ZrB2 [P6/mmm], Na migration by the interstitial mechanism by r2SCAN => QTAIM (Bader) net atomic charge of Na at the saddle point 0.66 e, local magnetic moment on Na in the transition state 0 μ_B, relaxation volume at the saddle point 18.0 Å³, shortest Na-Zr interatomic distance at the saddle point 2.05 angstrom, shortest Na-B interatomic distance at the saddle point 2.16 angstrom
hexagonal niobium diboride [P6/mmm], Na_Nb by r2SCAN => QTAIM atomic charge q(Na) 0.79 e, atomic magnetic moment of sodium 0 μ_B, relaxation volume ΔV_rel 0.4 Å³, shortest sodium-boron distance 2.44 angstrom, shortest sodium-niobium distance 3.10 angstrom